LDA run on InCu2 [C2/c, #15], ε_biax = +1.2% in the (010) plane finished: electronic density of states near the Fermi level (within about 0.2 eV) = 0.279 states/eV per atom
HSE06 run on InHfSc2C [P4/mmm, #123], [110] axis strained uniaxially by +0.5% finished: electronic density of states near the Fermi level (within about 0.2 eV) = 0.324 states/eV per atom, elastic strain energy = 0.318 meV atom⁻¹, tension-positive uniaxial stress = 1.097 GPa
r²SCAN run on Zn5Sr [P6/mmm, #191] finished: electronic density of states near the Fermi level (within about 0.2 eV) = 0.328 states/eV per atom
r²SCAN run on In2Mg6C [P4/mmm, #123] (remark: doubtful: the average over energy may be far from the value at the Fermi level itself, and can even change the other way) finished: electronic density of states near the Fermi level (within about 0.2 eV) = 0.335 states/eV per atom
LDA run on TaS2 [P-3m1, #164], at the lattice parameters of TaSe2 finished: electronic density of states near the Fermi level (within about 0.2 eV) = 0.634 states/eV per atom, mean Fermi velocity ⟨vF⟩ = 4.505 10⁵ m/s
PBEsol run on IrCoGe2 [Pmn2_1, #31], [010] axis strained uniaxially by +2% finished: electronic density of states near the Fermi level (within about 0.2 eV) = 0.737 states/eV per atom, elastic strain energy = 1.902 meV atom⁻¹, tension-positive uniaxial stress = 2.221 GPa
r²SCAN run on Al4TaTi3 [C2/m, #12] finished: electronic density of states near the Fermi level (within about 0.2 eV) = 0.646 states/eV per atom
r²SCAN run on ZnScAl2 [F-43m, #216] finished: electronic density of states near the Fermi level (within about 0.2 eV) = 0.624 states/eV per atom, direction-averaged Drude plasma frequency = 7.042 eV, ρ0λ averaged over transport directions = 7.543 10⁻¹⁶ Ω m²
HSE06 run on Hf3Si [Pm-3m, #221] (remark: doubtful) finished: electronic density of states near the Fermi level (within about 0.2 eV) = 0.524 states/eV per atom
r²SCAN run on ordered TaIn0.5Al0.5 [I-4m2, #119] finished: electronic density of states near the Fermi level (within about 0.2 eV) = 0.546 states/eV per atom, mean Fermi velocity ⟨vF⟩ = 4.621 10⁵ m/s, direction-averaged Drude plasma frequency = 4.485 eV, basal-plane Drude plasma energy ħω_p = 3.659 eV, unscreened plasma frequency along c = 5.793 eV, ρ0λ averaged over transport directions = 12.93 10⁻¹⁶ Ω m²
HSE06 run on CuBa2O3 [Immm, #71], ε_biax = -0.75% in the (001) plane finished: electronic density of states near the Fermi level (within about 0.2 eV) = 0.089 states/eV per atom, elastic strain energy = 0.905 meV atom⁻¹, avg. in-plane stress (+ = tension) = -1.120 GPa
HISS run on Al2ZnCr [I-4m2, #119] (remark: doubtful: a missing or small moment may come from starting with too little spin, or none) finished: electronic density of states near the Fermi level (within about 0.2 eV) = 0.025 states/eV per atom, GH = 100.8 GPa, aggregate Young's modulus Y (VRH) = 244.0 GPa, c11 = 219.1 GPa, c12 = 128.4 GPa, c13 = 72.23 GPa